With PET-OMat-S (machine-learned potential), we obtain for a neutral In vacancy (site 1 of 2) in Pd12AuIn3 [P4/mmm] (32-atom cell, from the pure elements) a defect formation enthalpy ΔHf of 3.19 eV.